Computed values

We ran r²SCAN on an ordered alloy with copper at a site fraction x = 1/16 on the molybdenum sublattice of Mo [Im3̄m, cubic] (charge-neutral Mo₁₅Cu cell with Pm-3m symmetry, uniaxial tensile loading along [100], all other stress components relaxed to zero) and found that its bond length d of the most stretched Mo–Mo pair at a tensile strain of 0% is 3.155 Å, its bond length d of the most stretched Mo–Mo pair at a tensile strain of 1% is 3.189 Å, its bond length d of the most stretched Mo–Mo pair at a tensile strain of 2.5% is 3.241 Å, its bond length d of the most stretched Mo–Mo pair at a tensile strain of 5% is 3.329 Å, its bond length d of the most stretched Mo–Mo pair at a tensile strain of 7.5% is 3.416 Å and its bond length d of the most stretched Mo–Mo pair at a tensile strain of 10% is 3.501 Å.